Calculated properties

| crystal | symmetry | case | functional | remark | result |
|---|---|---|---|---|---|
| amorphous multicomponent oxide with In, Ga and Zn cations in a mole ratio of 5:1:6 | - | O atom (bonded to 1 In and 2 Zn; 3.81 Å from the defect) at interstitial H (charge +1; as a hydroxyl; nearest metals Ga at 2.4 Å, In at 2.6 Å, Zn at 2.9 Å, In at 3.1 Å and In at 3.2 Å) | HSE06 on r²SCAN geometries | such values missed their lab check; a learned potential made the glass; the sign means little, as η is near 1 | quadrupole coupling C_Q of ¹⁷O -3.32 MHz |
| (101)-oriented alpha-cristobalite SiO2 with a silanol number of 4.9 OH/nm2 (all single silanols) | - | reaction O-Zr(NMe2)3* + H2S → O-Zr(NMe2)2(SH)* + HNMe2 (co-reactant's ligand exchange; following O-H* + Zr(NMe2)4 → O-Zr(NMe2)3* + HNMe2; the grafted Zr is bonded to one O and one OH of the surface), cell area 1.63 nm² | transition-state theory on rev-vdW-DF2//r²SCAN+rVV10 | r2SCAN+rVV10 missed its lab check on barriers; the products lie above the transition state; the starting surface has a lower form | log10 of the rate of crossing the barrier in s⁻¹ (from the gas at 1 Torr, per free site, 100 °C) 4.6; log10 of the rate of crossing the barrier in s⁻¹ (from the gas at 1 Torr, per free site, 200 °C) 4.0; log10 of the rate of crossing the barrier in s⁻¹ (from the gas at 1 Torr, per free site, 300 °C) 3.6; log10 of the rate of crossing the barrier in s⁻¹ (from the gas at 1 Torr, per free site, 400 °C) 3.4; log10 of the rate constant of crossing the barrier in s⁻¹ (from the adsorbed state, 100 °C) 8.9; log10 of the rate constant of crossing the barrier in s⁻¹ (from the adsorbed state, 200 °C) 9.6 |
| reaction AlI2* + CuI* → AlI3* + Cu* on Al/Cu-terminated η2-CuAl(001) (axes b < c < a) | - | - | harmonic transition-state theory on rev-vdW-DF2 | this method missed its lab check on barriers; a lower path, on which other bonds change too, may exist | log10 of the forward rate constant in s⁻¹ (200 °C, per site at unit coverages) 3.5; log10 of the forward rate constant in s⁻¹ (300 °C, per site at unit coverages) 5.1; log10 of the forward rate constant in s⁻¹ (400 °C, per site at unit coverages) 6.2; log10 of the backward rate constant in s⁻¹ (300 °C, per site at unit coverages) 8.6 |
| clean (0001)-oriented α-Al2O3 surface | - | F atom (bonded to C, and to Al of the surface) of intact adsorbed CH2F2, at a coverage of 0.73/nm² | r²SCAN on r²SCAN+rVV10 geometries | - | Bader charge of F (ground state) -0.70 e; Bader charge of F (with the core hole, counting its charge) 0.02 e; adsorbate's gain of Bader electrons with the core hole (which overstates the charge transfer) 0.13 |
| magnesium- and silicon-codoped wurtzite AlN, with 8.33% and 8.33% of cation sites occupied, respectively | - | ε = 0% (biaxial), (0001) film, Al40Mg4Si4N48 SQS supercell, collective wurtzite-to-wurtzite inversion via the layered-hexagonal geometry | r2SCAN | not checked against measurements | switching barrier 426.4 meV per formula unit; energy of the reversed state relative to the start, with the dopants left in place 2.1 meV per formula unit; spontaneous polarization (half the charge switched along c) 135.0 μC/cm² |
| zinc-blende GaAs | F-43m | Mg on Ga's site next to O on As's site, charge -2, Cs symmetry | RPBE at r²SCAN's lattice | - | mean distance from O to 2 Ga neighbours (for the defect's O, 64-site cell, one k-point) 1.941 Å; bond length Mg-O (at the defect, 64-site cell, one k-point) 2.008 Å |
| Ru(CH3NC(CH3)NCH2)* → Ru* + CH3NC(CH3)NCH2* on RuAl(110) (mixed Al/Ru termination) | - | - | harmonic transition-state theory on rev-vdW-DF2 | this method missed its lab check on barriers; the saddle has no imaginary mode on a rigid slab | log10 of the forward rate constant in s⁻¹ (200 °C) 3.0; log10 of the forward rate constant in s⁻¹ (300 °C) 4.6; log10 of the forward rate constant in s⁻¹ (400 °C) 5.7; log10 of the backward rate constant in s⁻¹ (300 °C, per site at unit coverages) 5.2 |
| Ru2Si | Pnma, No. 62 | interstitial carbon atom paired with a ruthenium vacancy (C_i–V_Ru), vacancy on the 4c Ru site whose nearest neighbor is Si at 2.44 Å, in a hole beside the vacant site | PBEsol + defect scattering theory | not checked against measurements; only metastable, as the same atoms are lower as a pair | residual resistivity in the dilute limit (averaged over directions) 61.2 μΩ cm per at.% |
| CoCp(CO)2/SiH3N(CH3)2 thermal ALD process for CoSi2 on Co/Si-terminated CoSi2(110) | - | doses: 10 Pa for 2 s then 100 Pa for 10 s, with 5 s purges | a mean-field microkinetic model on optB88-vdW//rev-vdW-DF2 (worse than guessing on published processes) | this model missed its lab check; the precursor already loosens a ligand as it lands; the model has no sink for the precursor's carbon, so any that stays limits growth; no growth of CoSi2, with solid C favoured; that may be false, as this functional puts deposition too far uphill | net Co growth per cycle (100 °C) 0.00 atoms/nm²; net Si growth per cycle (100 °C) 0.0062 atoms/nm²; net Co growth per cycle (200 °C) 0.00 atoms/nm²; net Si growth per cycle (200 °C) 0.00 atoms/nm²; net Co growth per cycle (300 °C) 0.00 atoms/nm²; net Si growth per cycle (300 °C) 0.00 atoms/nm² |
| monoclinic hafnium oxide | - | silver-on-hafnium substitution (Ag_Hf), charge +2, spin 1/2, about C1 symmetry, nucleus: O with 1 Ag at 2.07 Å and 3 Hf at 2.17 to 2.36 Å, 2.71 Å from the atom with the most spin | r²SCAN on HSE06 geometries | in a test radical the isotropic part was over 25% off the all-electron value | isotropic ¹⁷O hyperfine coupling a -4.94 MHz; axial ¹⁷O hyperfine coupling b (A∥ = a + 2b) -4.96 MHz |
| N vacancy with added F near the Si3N4/Si(001) interface | - | z = 3.7 Å into amorphous Si3N4, with z = 0 at interface 1 | HISS | one site in one model; one charge is only metastable; the same calculation in HSE06 missed its lab check | transition level above valence band of Si (+1/0) -0.49 eV |
| arsenic vacancy near the interface between HfO2 and Ga-terminated GaAs(001) | - | 1.8 Å from interface 1 toward the GaAs bulk, top cation-terminated (001) GaAs/HfO2 boundary, bonds to 4 Ga | HSE06 | one site in one model | net spin moment (charge state +2) 1 μB; shortest distance across the vacancy, Ga-Ga (charge state +2) 4.01 Å; largest Hirshfeld spin of one atom, on Ga (charge state +2) 0.45 μB |
| molybdenum | Im-3m, No. 229 | Ni-C pair (Ni on Mo's site and interstitial C), 108-site cell, d_pair = 1.83 Å, 4 host neighbors in common, CN(C–Mo) = 5 | r2SCAN | not checked against measurements; the interaction reaches far, so further shells and periodic images may matter | binding energy (positive if they attract) 1.166 eV |
| amorphous indium-gallium oxide (1:5 In:Ga) | - | O atom (bonded to 3 Ga; 2.43 Å from the defect) at interstitial H (charge -1; as H on metal; nearest metals Ga at 1.6 Å, Ga at 1.7 Å, Ga at 2.7 Å, Ga at 3.1 Å and Ga at 3.1 Å) | r2SCAN | such values missed their lab check; a learned potential made the glass; usually not the lowest form at this charge | quadrupole coupling C_Q of ¹⁷O 6.60 MHz; field-gradient asymmetry η 0.64 |
| bare, unpassivated (100) TiN | - | surface Ti atom (bonded to 5 N, and to C of the adsorbate; 0.1 Å above the adsorbate-free surface's top heavy atom) beside the adsorbed product of the step AlEt3 → AlEt2* + Et*, at a coverage of 0.86/nm² | PBEsol ΔSCF on r²SCAN+rVV10 geometries | its lab check passed, but had no case like this; the product may have lower forms | core-level Ti 2p3/2 binding-energy shift (relative to the substrate's own line) 0.21 eV |
| a free-standing (011) film of 8 cation layers cut from polar orthorhombic (Pca21) Hf0.5Zr0.5O2 | - | polar axis c, Hf and Zr in alternate planes, with 4 H2O taken up on each face and 1 × (H⁺ taken off on the positive face and H⁺ added on the negative face) per 37 Å² cell | LDA on r²SCAN+rVV10 geometries | not checked against measurements; some molecules are loosely bound and turn easily; sensitive to the arrangement of H | vacuum level at the polarization's positive face minus that at its negative face 0.09 eV |
| am-Ga2O3 | - | Ga atom (bonded to 4 O; 3.69 Å from the defect) at an O vacancy with one H 2.5 Å away (charge -1; as H on metal; the missing O was bonded to 3 Ga; the metals nearest to the vacant site are Ga at 1.1 Å, Ga at 1.6 Å, Ga at 2.5 Å, Ga at 3.1 Å and Ga at 3.4 Å) | r2SCAN | such values missed their lab check; a learned potential made the glass; metals trap two of the electrons | quadrupole coupling C_Q of ⁷¹Ga 31.7 MHz; field-gradient asymmetry η 0.89 |
| Zn2SnO4 (P4122), with 3.12% of O replaced by H (1.5 × 10^21 cm^-3) | - | dopants neutral and periodically repeated, neighbours 3 Zn and 1 Sn, cell held at the undoped r2SCAN lattice, Wyckoff site symmetry 1, SOC off | r2SCAN | the same calculation in HSE06 missed its lab check | calculated change in the band gap (undoped host with as many electrons in jellium) -0.021 eV; rise of the absorption edge (undoped host with as many electrons in jellium) 1.362 eV; optical effective mass (undoped host with as many electrons in jellium) 0.469 m_e; unscreened plasma energy (undoped host with as many electrons in jellium) 2.13 eV |
| gaseous SeS2 | - | name: selenium disulfide | G0W0@ωB97X-D3(BJ)//ωB97X-D3(BJ) | not checked against measurements; spin-contaminated | binding energy of occupied level 7 (counted from the highest, with levels of like energy grouped) 22.1 eV; binding energy of occupied level 8 (counted from the highest, with levels of like energy grouped) 25.8 eV |
| hexagonal lanthanum oxide | - | vanadium-on-lanthanum substitution, charge 0, spin 1, about C3v symmetry, nucleus: V with 4 O at 1.91 to 1.97 Å, part of the defect and with the most spin | HSE06 | transition-metal guests' couplings missed their lab check; the orbital term is left out, and may be large | isotropic ⁵¹V hyperfine coupling a -124 MHz; axial ⁵¹V hyperfine coupling b (A∥ = a + 2b) 50.0 MHz |
| layer of chemisorbed atomic nitrogen on stepped Ir(211) | - | N coverage of 9.6 atoms/nm² | r²SCAN+rVV10 on rescaled rev-vdW-DF2 geometries | the same calculation in rev-vdW-DF2 missed its lab check on pure metals; metastable, as a structure with two adatoms bonded lies lower | mean adsorption energy per N atom (N taken from gaseous NH3 minus 3/2 H2, negative if exothermic) 1.18 eV |
| the gas-phase oxidative addition IrCl(CO)3 + CH3CH2I → Ir(C2H5)ClI(CO)3 | - | - | PBE0-D3(BJ)//ωB97X-D3(BJ) | the same calculation in ωB97M-V missed its lab check on activation energies; backside and radical paths weren't searched | activation enthalpy at 298 K (from separated reactants, singlet path) 131.7 kJ/mol |
| 4H-silicon carbide | - | gadolinium-on-carbon substitution (Gd_C), 4H, C(k) site, charge state +2, 1 unpaired electron, off-center Gd, free-carrier scattering neglected, defect concentration 1×10²⁰ cm⁻³, directionally averaged | r²SCAN + T-matrix and Boltzmann transport | this method missed its lab check on dopants that give free carriers; the defect's scattering is probably a little low; leaves out scattering by the defect's spin or reorientation; may not be converged in the phonon mesh | lattice thermal conductivity at 300 K (with only the defect's force-constant change) 138 W/(m K) |
| amorphous In-Ga-Zn oxide (In:Ga:Zn = 10:1:1) | - | defect-free | HSE06 on r²SCAN geometries | such values missed their lab check; a learned potential made the glass | mean size of the quadrupole coupling C_Q of ¹⁷O (mean over 7 quenched samples) 3.27 MHz; mean size of the quadrupole coupling C_Q of ¹⁷O (lowest of 7 quenched samples) 3.09 MHz; mean size of the quadrupole coupling C_Q of ¹⁷O (highest of 7 quenched samples) 3.50 MHz; scatter (1σ) of the mean size of the quadrupole coupling C_Q of ¹⁷O (over 7 quenched samples) 0.13 MHz; mean size of the quadrupole coupling C_Q of ⁶⁷Zn (mean over 7 quenched samples) 22.1 MHz; mean size of the quadrupole coupling C_Q of ⁶⁷Zn (lowest of 7 quenched samples) 16.3 MHz |
| gas-phase dissociative ionization e⁻ + MgCp(NHtBu) → MgCp + NHtBu⁺ (rearranged) + 2 e⁻ | - | - | PBE0-D3(BJ)//ωB97X-D3(BJ) | not checked against measurements | thermochemical threshold energy at 0 K 8.05 eV |
| Mn at the Rh/TiN coincidence phase boundary with (111) planes facing each other and N-terminated TiN | - | A = 1.00 nm² per solute, coincidence lattice of 16:13 surface meshes, azimuthal rotation 13.9°, TiN strained by -0.4% and -0.4% | r2SCAN | this method missed its lab check; an idealized interface, with no sites tried inside the TiN; the host has moments that may be an artifact | Rice-Wang change in the work of separation per solute atom (negative if embrittling) (solute on the Rh fracture surface) 0.36 eV; change in the work of separation per area (solute on the Rh fracture surface) 0.06 J/m² |
| bare In0.5Ga0.5As(110) | - | surface Ga atom (bonded to 2 As, and to 2 F of the adsorbate; 0.2 Å below the adsorbate-free surface's top heavy atom) beside reacted ClF3 (split into Cl (on As and In), F (on Ga), F (on In) and F (on Ga and In)), coverage 0.69 per nm² | r²SCAN on r²SCAN+rVV10 geometries | the alloy is an ordered stand-in; other products may be lower | Bader charge of Ga (ground state) 1.26 e; Bader charge of Ga (with the core hole, counting its charge) 1.33 e |
| bilayer of boron phosphide on MoSSe (Se-Mo-S from the bottom) sliding from AbA Bc to AbA Ca stacking | - | bottom-up stacking notation, uppercase anions, strained into a commensurate 1×1 cell | HSE06-D3(BJ) on r²SCAN+rVV10 geometries | not checked against measurements; only one of the two stackings is stable, so it can't switch | change in the electrostatic potential step (vacuum above minus below) -24.0 mV; switchable 2D polarization (half the magnitude of the change in the vertical dipole per area) 0.106 pC/m |
| Si2N2O/Si(001) | - | Si atom (bonded to 3 N at 1.64 to 1.85 Å and 1 O at 1.66 Å; 0.0 Å from the defect's centre; 3.6 Å into the amorphous Si2N2O from the interface) at a Si dangling bond (backed by two N and one O) (charge +1; 3.6 Å into the amorphous Si2N2O from the interface) in a stack | HSE06 | one small model of the interface | intrinsic-atomic-orbital (IAO) charge of Si (ground state) 1.61 e |
| amorphous multicomponent oxide with In, Ga and Zn cations in a mole ratio of 1:1:4 | - | Zn atom (bonded to 4 O; 2.09 Å from the defect) at an O vacancy (charge +2; the missing O was bonded to 1 Ga and 2 Zn; nearest metals Zn at 2.1 Å, Zn at 2.3 Å, Ga at 2.9 Å, Zn at 3.1 Å and Zn at 3.2 Å) | LAK on r²SCAN geometries | such values missed their lab check; a learned potential made the glass | quadrupole coupling C_Q of ⁶⁷Zn 29.6 MHz |
| gas-phase abstraction W((CH3)3CN)2(N(CH3)2)2 + OH → W(CH3C(CH2)(CH3)N)((CH3)3CN)(N(CH3)2)2 + H2O | - | - | transition-state theory with Eckart tunneling on r²SCAN-D4//ωB97X-D3(BJ) | not checked against measurements; overstated, as the saddle lies below the reactants | log10 of the rate constant in cm³ molecule⁻¹ s⁻¹ (100 °C, high-pressure limit) -9.3; log10 of the rate constant in cm³ molecule⁻¹ s⁻¹ (200 °C, high-pressure limit) -9.7; log10 of the rate constant in cm³ molecule⁻¹ s⁻¹ (300 °C, high-pressure limit) -10.2; log10 of the rate constant in cm³ molecule⁻¹ s⁻¹ (400 °C, high-pressure limit) -10.6 |
| Pca2_1 Hf0.5Zr0.5O2(111) ferroelectric capacitor with Ir(111) electrodes under short-circuit boundary conditions | - | 6 cation planes thick, ordered alloy, fcc Ir strained to fit the film, abrupt single-domain model, polarization counted from cubic fluorite, with 1/2 O removed and 1/2 N added for each outermost cation at its top interface, polarized toward the top interface | RPBE on r²SCAN+rVV10 geometries | not checked against measurements | shift of the top interface's electron barrier from the stoichiometric interface's -0.49 eV |